Task: estimate the DFT-LDA result for Ge substituting for Al in monoclinic AlIn₂AsSb₂ (#8) (1 in 5).
Answer: substitution energy 1.16 eV